Simulation summary

crystal; space group; case; functional; remark; result
cubic Sn₃Au; Pm3̄m; -; PBE; -; "direction-averaged Drude plasma frequency 7.676 eV; direction-averaged ρλ 10.03 10⁻¹⁶ Ω m²"
CsCl-type RuSi; Pm-3m; -; LAK; -; "direction-averaged Drude plasma frequency 5.952 eV; direction-averaged ρλ 16.61 10⁻¹⁶ Ω m²"
B2 rhodium aluminide; -; -; PBEsol; -; "direction-averaged Drude plasma frequency 4.908 eV; direction-averaged ρλ 17.10 10⁻¹⁶ Ω m²; νH 0.297; longitudinal sound velocity vl (polycrystalline) 6.501 km s⁻¹; transverse sound velocity vt of the polycrystalline aggregate 3.496 km s⁻¹; θD from the mean sound velocity 492.6 K"
TiAl3-type Ga₃Ta; -; under an applied pressure of 9 GPa; PBE; doubtful; "direction-averaged Drude plasma frequency 2.512 eV; intraband plasma energy for polarisation parallel to the basal plane 2.506 eV; Drude ħω_p (c-axis component) 2.524 eV; direction-averaged ρλ 40.54 10⁻¹⁶ Ω m²; in-plane ρλ product 45.27 10⁻¹⁶ Ω m²"
hexagonal Mg₂Sn (dimagnesium stannide); P6₃/mmc; keeping the Ti₂Sn lattice; PBEsol; -; "direction-averaged Drude plasma frequency 5.771 eV; Drude ħω_p (c-axis component) 5.929 eV; direction-averaged ρλ 15.24 10⁻¹⁶ Ω m²; in-plane ρλ product 15.95 10⁻¹⁶ Ω m²; ρλ along the c-axis 14.00 10⁻¹⁶ Ω m²"